Simulation summary

Task: estimate the HSE06 (partly with r²SCAN force constants) + T-matrix and Boltzmann transport result for a vacancy on O's site in ZnInGaO4 in R3m (ordered model, (1 Ga + 3 Zn)-coordinated O site, neutral, 1e20 defects/cm³, averaged over directions) (remark: the same calculation in r2SCAN missed its lab check; the real, disordered material conducts heat much less well; probably a little high, from the phonon mesh; a lower structure may have been missed; this charge state may not be the stable one).
Answer: loss of lattice thermal conductivity (LTC) at 300 K 20 % and defect contribution to the thermal resistivity at 300 K 10 m K/kW

Task: estimate the r²SCAN + T-matrix and Boltzmann transport result for interstitial Ru in wurtzite AlN in P63mc (charge +2, no free-carrier scattering, 1e20 defects/cm³, averaged over directions) (remark: this method missed its lab check on dopants that give free carriers; the defect's scattering is probably a little low).
Answer: loss of lattice thermal conductivity (LTC) at 300 K 66 % and defect contribution to the thermal resistivity at 300 K 5.7 m K/kW

Task: estimate the r²SCAN + T-matrix and Boltzmann transport result for an interstitial Au atom (Au$_\text{i}$) in zinc-blende gallium(III) arsenide (charge +1, no free-carrier scattering, 1e20 defects/cm³) (remark: this method missed its lab check on dopants that give free carriers; the defect's scattering is probably a little low).
Answer: loss of lattice thermal conductivity (LTC) at 300 K 60 % and defect contribution to the thermal resistivity at 300 K 35 m K/kW

Q: What does PBEsol (partly with r²SCAN force constants) + T-matrix and Boltzmann transport give for La on C's site in 4H-SiC in P63mc (4H polytype, hexagonal (h) C site, charge +3, La relaxed off the site, no free-carrier scattering, 1e20 defects/cm³, averaged over directions) (remark: the same calculation in r2SCAN missed its lab check on dopants that give free carriers; the defect's scattering is probably a little low; from a small supercell, whose images affect the defect strongly)?
A: The loss of lattice thermal conductivity (LTC) at 300 K is 79 % and the defect contribution to the thermal resistivity at 300 K is 8.6 m K/kW.

Task: estimate the PBEsol (partly with r²SCAN force constants) + T-matrix and Boltzmann transport result for an interstitial Zn atom (Zn$_\text{i}$) in α-gallium(III) oxide in R$\bar{3}$c (charge +2, no free-carrier scattering, 1e20 defects/cm³, averaged over directions) (remark: the same calculation in r2SCAN missed its lab check on dopants that give free carriers; the defect's scattering is probably a little low).
Answer: loss of lattice thermal conductivity (LTC) at 300 K 20 % and defect contribution to the thermal resistivity at 300 K 17 m K/kW